DFT results

We ran RPBE on an isolated Zr adatom at a close-packed step edge of Al(100) (remark: the same calculation in r2SCAN+rVV10 missed its lab check on barriers; the adatom is metastable, as it's lower once it enters or rearranges the surface; it may sink or react before it hops) and found that its barrier to adatom hopping along the ascending step edge, on the lower terrace side is 0.192 eV, its activation energy for hopping down over the step edge, starting at the upper edge is 1.597 eV and its step-edge exchange barrier for downward transport, referenced to the adatom at the upper edge is 0.082 eV.